First-principles data

formula & system & functional & remark & isotropic hyperfine parameter for ⁶⁹Ga [MHz] & ⁶⁹Ga principal hyperfine coupling (smallest in magnitude) [MHz] & ⁶⁹Ga hyperfine principal value (intermediate in magnitude) [MHz] & principal value of A(⁶⁹Ga) with the largest magnitude [MHz] \\
\hline
amorphous form of InGaZnO$_{4}$ & Ga atom (neighbours O at 1.86, 1.90, 1.92, 1.97 and 2.19 Å; nearest metal Ga at 2.75 Å; 4.51 Å from the defect) at an O vacancy holding one H (charge 0; as H on metal; the missing O was bonded to 2 Ga and 1 Zn; nearest metals Ga at 1.7 Å, Ga at 1.8 Å, Zn at 2.0 Å, Zn at 3.8 Å and In at 3.8 Å) & DFT-r2SCAN & not checked against measurements; a learned potential made the glass; it may ionize in a larger cell; this method's Ga and In couplings were 30 to 70% too small in two measured radicals; the isotropic part lacks core polarization; this form is never the stable one in HSE06 & 46.0 & 44.3 & 44.5 & 49.2 \\